Calculated properties

We ran SevenNet-l3i5 (machine-learned potential) on monoclinic Hg1 Pb2 S6 Sn3 [C2/m, no. 12] and found that its compression modulus is 21 GPa.